Calculated properties

## Sn3Ge4Si5 (Cm, #8), Sb on the Sn site (next to 2 Ge, 1 Si and 1 Sn), substituted fraction x = 1/6
HSE06 results
density of states within about 0.4 eV of the Fermi level: 0.186 states/eV per atom

## K2CdSnS4 (C2, #5)
r2SCAN+D3(BJ) results
formation energy: -1.10 eV per atom

## (100)-oriented Pt2Pd8Bi surface (C2/m, #12), slab thickness = 6.9 Å
PBEsol results
calculated band gap: 0.00 eV

## Rb2HgGeSe4 (I-4, #82)
HSE06 results
formation energy: -0.79 eV per atom

## NiAs-type AlP, Pd on the Al site, substituted fraction x = 1/24
r2SCAN-L results
remark: doubtful: it includes the strain energy of another functional's geometry
substitution energy: 0.71 eV

## Ca2BN2F (Pnma, #62), Ni on the B site, substituted fraction x = 1/8
HSE06 results
substitution energy: 4.91 eV

## Ag2SiO3 (Pmmn, #59)
PBEsol results
density of states within about 0.4 eV of the Fermi level: 0.181 states/eV per atom
shear modulus (Hill average): 30.23 GPa
Young's modulus (Hill average): 83.45 GPa
highest zone-centre vibration of the computed cell: 1047 cm⁻¹
Poisson's ratio (Hill average): 0.380
longitudinal speed of sound in a polycrystal: 4.938 km/s

## CdF2 (P42/mnm), (110) surface, 18.1 Å film
HSEsol+SOC results
calculated band gap: 4.29 eV
measured: bulk CdF2 (cubic fluorite, Fm-3m): band gap 8.0 eV

## CsAgCl3 (I4/mmm, #139), neutral vacancy on the Cl sublattice (5-fold site), 40-atom supercell, elemental reference states
PBEsol results
remark: doubtful
formation energy: 0.68 eV

## (10-10)-oriented CsH surface (P6_3/mmc, #194), slab thickness = 7.4 Å
PBEsol results
electron affinity: 0.51 eV

## MoN (P3m1), La substituting for Mo, 1 in 18
HSE06 results
remark: doubtful: the cell isn't fully relaxed
density of states within about 0.4 eV of the Fermi level: 0.338 states/eV per atom

## (110)-oriented Cs2SrZn2Se4 surface (C2/m, #12), slab thickness = 12.2 Å
WC results
remark: doubtful: it includes the strain energy of another functional's geometry
surface energy: 0.42 J/m²

## (10-10)-oriented CaMgIn surface (P-62m, #189), slab thickness = 13.8 Å
vdW-DF2 results
remark: doubtful
density of states within about 0.2 eV of the Fermi level: 0.640 states/eV per atom

## BaSr3Pd4Te4 (C2, #5)
PBE0 results
remark: doubtful: it includes the strain energy of another functional's geometry
energy of mixing from BaPdTe and SrPdTe in the I41md structure: 4.078 meV/atom

## Zr5Co2Ga (I4/mcm, #140), Pb on the Ga site, substituted fraction x = 1/4
LDA results
remark: doubtful: it includes the strain energy of another functional's geometry
substitution energy: 0.68 eV

## (001)-oriented Hf2Sn surface (I4/mmm, #139), slab thickness = 19.2 Å
mBEEF results
work function: 3.90 eV

## PbClI (P3m1, #156), 2D sheet, N = 4 layers
MS0 results
remark: doubtful
electron affinity: 3.66 eV

## InScN2 (Pmc2_1, #26), neutral vacancy on the Sc sublattice, supercell of 32 atoms
PBEsol results
calculated widest gap near the Fermi level: 1.145 eV
calculated gap between filled and empty levels: 0.278 eV

## 2H-WS2 (P6_3/mmc, #194)
r2SCAN+D3(BJ) results
lattice constant a: 3.169 Å
lattice constant c: 12.39 Å
density: 7.640 g/cm³
mean distance to the nearest neighbour: 2.405 Å
mean distance from S to its 3 nearest neighbours: 2.405 Å
measured: a = 3.154 Å (2H), density 7.55 g/cm³ (hexagonal, x-ray)

## (100)-oriented Cs4RuO4 surface (I4/m, #87), slab thickness = 17.0 Å
r2SCAN results
remark: not the ground state
magnetic moment: 0.22 μB per atom

## Ta2NbCN2 (P3m1, #156)
HSE06 results
density of states within about 0.4 eV of the Fermi level: 0.337 states/eV per atom

## V15Rh (Pm-3m, #221)
r2SCAN results
lattice constant a: 5.957 Å

## RbCrSe2 (R3m, #160)
PBEsol results
calculated band gap: 0.86 eV

## Y3SeS2 (P-3m1, #164), neutral vacancy on the Se sublattice, 24-atom supercell, elemental reference states
OFR2 results
formation energy: 3.88 eV

## RhNi5Cu6 (P2/m, #10), Fe on the Ni site (next to 8 Cu and 4 Ni), substituted fraction x = 1/10
r2SCAN results
substitution energy: -0.17 eV

## (001)-oriented Sc2Zr2N3 surface (C2/m, #12), slab thickness = 5.4 Å
r2SCAN results
density of states within about 0.2 eV of the Fermi level: 0.788 states/eV per atom

## Ti5Si (R32, #155)
LDA results
remark: doubtful: it includes the strain energy of another functional's geometry
formation energy: -0.31 eV per atom

## V3B2 (P4/mbm, #127), Cd on the vanadium site (12-fold site), substituted fraction x = 1/18
r2SCAN results
substitution energy: 3.23 eV

## (0001)-oriented Pt7Au2 surface (P-31m, #162), slab thickness = 20.6 Å
r2SCAN results
mean distance to the nearest neighbour: 2.784 Å
distance between the film's outermost nuclei: 18.55 Å
shortest distance between two atoms: 2.740 Å

## FePd2S2 (Ibam, #72)
PBEsol results
volume: 13.8 Å³ per atom

## Ba2SrIn2As3P (Cm)
PBEsol results
volume: 28.6 Å³ per atom

## TiSiNbGe3 (C2, #5)
rev-vdW-DF2 results
remark: doubtful: it includes the strain energy of another functional's geometry
formation energy: -0.34 eV per atom